First-principles data

- Mg3V2O8 in Cmce, Nb substituting for V, 1 in 4: evGW0@r²SCAN calculated maximum gap around the Fermi energy 6.721 eV, calculated HOMO-LUMO gap 6.721 eV [experiment: undoped Mg3V2O8 (Cmce): optical gap = 3.85 eV (fundamental absorption boundary, optical absorption)]
- Ba2As in I4/mmm, (100) slab, 9.8 Å film: HSE06 (remark: doubtful: it includes the strain energy of another functional's geometry) γ_surf 0.2 J/m²
- PdNiGe in P31m, Sn substituting for Ge (next to 6 Ni and 3 Pd), 1 in 9: LDA mean density of states in a window of roughly ±0.4 eV centred on EF 0.340 states/eV per atom
- TaMo3C4 in Pm-3m: MS-B86bl mean density of states in a window of roughly ±0.4 eV centred on EF 0.536 states/eV per atom
- Pt4Ag in I4/m, (101) slab, 9.9 Å film: r2SCAN mean density of states in a window of roughly ±0.2 eV centred on EF 1.301 states/eV per atom
- AgSnBi in R-3m, (11-20) slab, 9.0 Å film: N12 (remark: doubtful: it includes the strain energy of another functional's geometry) γ_surf 0.4 J/m²
- Cd6S5Se in Cm: PET-OMAD-S (machine-learned potential) cell volume per atom 25 Å³ per atom
- Ni4CuSe8 in F-43m, (001) surface, 9.9 Å film: SevenNet-0 (machine-learned potential) γ_surf 0.2 J/m²